DFT results

| crystal | space group | case | functional | remark | result |
|---|---|---|---|---|---|
| (110)-oriented RhNiZn$_2$ surface | No. 225 | 4.1 Å thick film | BLYP | - | electronic density of states near the Fermi level (within about 0.2 eV) 1.142 states/eV per atom |
| Sc$_4$Ga$_2$O | - | (100)-cut slab, roughly 8 angstroms thick, using the ordered phase's crystallographic axes | HSE06 | - | electronic density of states near the Fermi level (within about 0.2 eV) 0.517 states/eV per atom |
| (110)-oriented VMo surface | No. 227 | 8.6 Å thick film | HSE06 | doubtful | electronic density of states near the Fermi level (within about 0.2 eV) 0.781 states/eV per atom |
| (11$\bar{2}$0)-oriented ZrAgAl surface | No. 194 | 9.1 Å thick film | LDA | - | electronic density of states near the Fermi level (within about 0.2 eV) 1.049 states/eV per atom |
| (100)-oriented Ru$_3$Rh surface | No. 44 | 4.0 Å thick film | r2SCAN+SOC | - | electronic density of states near the Fermi level (within about 0.2 eV) 1.609 states/eV per atom |
| FeCoNi | - | (001)-cut slab, approximately 11 Å thick, indexed in the ordered unit cell, with Cu on the outermost Fe sites | HSE06 | - | electronic density of states near the Fermi level (within about 0.2 eV) 0.289 states/eV per atom; spin polarization near the Fermi level -34.00 %; largest atomic spin magnetic moment 3.183 μ_B |
| CmPd$_3$ | - | (111)-cut slab, t ≈ 7 Å, Pb replacing the outermost Cm atoms | r²SCAN | doubtful | electronic density of states near the Fermi level (within about 0.2 eV) 0.412 states/eV per atom |
| Ti4IrCo | P4/mmm | - | GAM | - | electronic density of states near the Fermi level (within about 0.2 eV) 0.640 states/eV per atom; spin polarization near the Fermi level 4.98 %; largest atomic spin magnetic moment 0.940 μ_B |
| (11$\bar{2}$0)-oriented AuCu surface | No. 166 | 12.7 Å thick film | r2SCAN+SOC | - | electronic density of states near the Fermi level (within about 0.2 eV) 0.318 states/eV per atom |
| ScInAl | - | (11-20) film, about 14 Å thick | HISS | - | electronic density of states near the Fermi level (within about 0.2 eV) 0.344 states/eV per atom |
| (110)-oriented NbRh$_2$Al$_3$ surface | No. 123 | 6.2 Å thick film | r²SCAN | - | electronic density of states near the Fermi level (within about 0.2 eV) 0.666 states/eV per atom |
| Ca$_2$Mg$_2$Cu | - | (11$\bar{2}$0)-cut slab, approximately 8 Å thick, indexed in the ordered unit cell, with Li on the outermost Ca sites | HSE06 | doubtful | electronic density of states near the Fermi level (within about 0.2 eV) 0.393 states/eV per atom |